DFT results

| crystal | space group | functional | result |
|---|---|---|---|
| AgTbCeS₄ | Imma, orthorhombic | r²SCAN+rVV10 | b-axis electron effective mass 31 m_e |
| C₁₇H₂₀AlNS | P-1, triclinic | r²SCAN+rVV10 | me* at 15° from b 3.5 m_e; electron effective mass me* at 14° from a 19 m_e; effective mass of electrons at an angle of 15° to the normal of the ab plane 41 m_e |
| HoTbTl₂Se₄ | P2/m, monoclinic | r²SCAN+rVV10 | b-axis electron effective mass 0.61 m_e; electron effective mass me* at 3° from a 0.64 m_e; effective mass of electrons at an angle of 3° to the normal of the ab plane 3.1 m_e |
| NaTl2VBr6 | R-3 | r²SCAN+U+rVV10 | in-plane (ab) electron effective mass 5.2 m_e; electron m* (∥ c) 2.5 m_e |
| Na2LiGaP2 | Ibam | r²SCAN | b-axis electron effective mass 0.51 m_e; me* along a 0.54 m_e; electron m* (∥ c) 2.0 m_e |
| C₂₆H₂₄N₂O₆ | P-1, triclinic | r²SCAN+rVV10 | effective mass of electrons at an angle of 10° to [110] 3.3 m_e; effective mass of electrons at an angle of 10° to [101] 8.8 m_e; effective mass of electrons at an angle of 19° to [1−1−1] 14 m_e |
| Tl2VI4Cl2 | C2/m | r²SCAN+U+rVV10 | electron effective mass at 3° from the normal to the bc plane 3.6 m_e; conduction-band effective mass at 3° from the c axis 7.7 m_e; b-axis electron effective mass 8.9 m_e |
| UGd₃O₇ | P-1, triclinic | r²SCAN+U | conduction-band effective mass at 2° from the c axis 5.8 m_e; effective mass of electrons at an angle of 23° to [1−10] 45 m_e |
| β-OsP₄ | - | r²SCAN | conduction-band effective mass at 18° from the c axis 0.49 m_e; electron effective mass me* at 18° from a 0.69 m_e; electron effective mass at 2° from the normal to the ac plane 0.79 m_e |
| C₂H₆N₄O | P2₁/c, monoclinic | r²SCAN+rVV10 | b-axis electron effective mass 1.2 m_e; effective mass of electrons at an angle of 8° to the normal of the ab plane 1.9 m_e; electron effective mass me* at 8° from a 13 m_e |
| Gd₂O₃ | R-3c, rhombohedral | r²SCAN | in-plane (ab) electron effective mass 0.76 m_e; electron m* (∥ c) 0.51 m_e |
| Cs3As2Br9 | P-3m1 | r²SCAN+rVV10 | in-plane (ab) electron effective mass 0.36 m_e; electron m* (∥ c) 0.44 m_e |